{"compound": "V3Ni", "space_group": "Pm-3n", "system": "Mn substituting for Ni, 1 in 8", "method": "GGA-PBEsol", "substitutional energy [eV]": -0.17}